Crystal	Space group	System	Method	Result
orthorhombic PtSrH4	Immm, no. 71	-	hybrid DFT (HSE06)	longest distance from Sr to its first shell of neighbours 2.734 Å
triclinic SnAg2SrS3Se	P1, no. 1	uniaxially strained by -0.75% along [010]	hybrid DFT (HSE06)	longest distance from Sr to its first shell of neighbours 3.440 Å; mean transverse strain 0.246 %
monoclinic Mo2Sr2CP2	C2/m, no. 12	(100)-plane biaxial strain: +2%	DFT (r2SCAN)	longest distance from Sr to its first shell of neighbours 2.871 Å; strain normal to the (100) plane -1.619 %
SrMoW5S8	P1	at 10 GPa	DFT (r2SCAN)	longest distance from Sr to its first shell of neighbours 2.968 Å; change in volume -10.82 %
orthorhombic MoCa2SrN4	Pmn21, no. 31	-	hybrid DFT (HSE06)	longest distance from Sr to its first shell of neighbours 2.941 Å
monoclinic AgWSr2O6	C2/m, no. 12	uniaxially strained by +1.2% along [001]	DFT (r2SCAN)	longest distance from Sr to its first shell of neighbours 2.862 Å; mean transverse strain -0.579 %
monoclinic Sr12Si3GeO4	Pm, no. 6	uniaxially strained by -1.5% along [001]	DFT (r2SCAN)	longest distance from Sr to its first shell of neighbours 2.570 Å; mean transverse strain 0.310 %
monoclinic PtHfSr2O6	C2/m, no. 12	P = 20 GPa	hybrid DFT (HSE06)	longest distance from Sr to its first shell of neighbours 3.149 Å; change in volume -8.490 %
monoclinic RuSr3O6	C2/m, no. 12	uniaxially strained by -1.5% along [100]	DFT (r2SCAN)	longest distance from Sr to its first shell of neighbours 2.569 Å; mean transverse strain 0.419 %
monoclinic Zn2Ag3CuSr4	Cm, no. 8	(001)-plane biaxial strain: +1%	DFT (r2SCAN)	longest distance from Sr to its first shell of neighbours 4.032 Å; strain normal to the (001) plane -0.519 %
orthorhombic Bi4Cd4Sr3BaS2	Amm2, no. 38	-	DFT (r2SCAN)	longest distance from Sr to its first shell of neighbours 2.891 Å
Sr2Au3Ag4	Fmmm	-	DFT (r2SCAN)	longest distance from Sr to its first shell of neighbours 3.801 Å
monoclinic SrN6	P21/m, no. 11	uniaxially strained by +0.5% along [100]	DFT (r2SCAN)	longest distance from Sr to its first shell of neighbours 2.957 Å; mean transverse strain -0.133 %
orthorhombic ZrSrSe3	Pnma, no. 62	uniaxially strained by -0.5% along [001]	DFT (r2SCAN)	longest distance from Sr to its first shell of neighbours 3.437 Å; mean transverse strain 0.176 %
orthorhombic SrS3	Aea2, no. 41	(001)-plane biaxial strain: -1.2%	hybrid DFT (HSE06)	longest distance from Sr to its first shell of neighbours 3.463 Å; strain normal to the (001) plane 1.509 %
orthorhombic Sr3C	Cmme, no. 67	P = 2 GPa	DFT (r2SCAN)	longest distance from Sr to its first shell of neighbours 4.354 Å; change in volume -11.61 %
triclinic In4AuIrCaSr	P1, no. 1	(001)-plane biaxial strain: -1%	DFT (r2SCAN)	longest distance from Sr to its first shell of neighbours 3.615 Å; strain normal to the (001) plane 1.118 %
orthorhombic CuSr2O3	Immm, no. 71	(100)-plane biaxial strain: +1.5%	DFT (r2SCAN)	longest distance from Sr to its first shell of neighbours 2.651 Å; strain normal to the (100) plane -0.890 %
orthorhombic Sr3GeO	Pnma, no. 62	uniaxially strained by -2.4% along [010]	DFT (r2SCAN)	longest distance from Sr to its first shell of neighbours 2.580 Å; mean transverse strain 0.502 %
orthorhombic TaSr2NO3	Immm, no. 71	P = 4 GPa	hybrid DFT (HSE06)	longest distance from Sr to its first shell of neighbours 2.833 Å; change in volume -2.501 %
orthorhombic Sn3Ag3Y3SrBa2	Imm2, no. 44	-	DFT (r2SCAN)	longest distance from Sr to its first shell of neighbours 3.319 Å
BaSrRu2O6	Imm2	-	DFT (r2SCAN)	longest distance from Sr to its first shell of neighbours 3.097 Å
monoclinic Zn2Sr2As3	C2/m, no. 12	(001)-plane biaxial strain: -1.2%	DFT (r2SCAN)	longest distance from Sr to its first shell of neighbours 3.440 Å; strain normal to the (001) plane 0.818 %
orthorhombic PbSrCu2Lu2S6	Amm2, no. 38	uniaxially strained by -0.75% along [100]	hybrid DFT (HSE06)	longest distance from Sr to its first shell of neighbours 3.085 Å; mean transverse strain 0.159 %
orthorhombic Pd5SrGe2	Immm, no. 71	-	DFT (r2SCAN)	longest distance from Sr to its first shell of neighbours 3.981 Å
orthorhombic ordered Ba0.25Sr0.75O2	Fmmm, no. 69	-	hybrid DFT (HSE06)	longest distance from Sr to its first shell of neighbours 2.611 Å
monoclinic NbSr2N3	C2/c, no. 15	(001)-plane biaxial strain: -1%	hybrid DFT (HSE06)	longest distance from Sr to its first shell of neighbours 2.861 Å; strain normal to the (001) plane 0.671 %